Hf3TeS2H3Br3 in Cm by HSE06+D3 → enthalpy of mixing ΔH_mix from the R3m end members HfSHBr and HfTeHBr 0.896 meV per atom